{"compound": "CsScF4", "space_group": "I-4m2", "method": "DFT (PBEsol)", "cell volume per atom [Å³ per atom]": 20}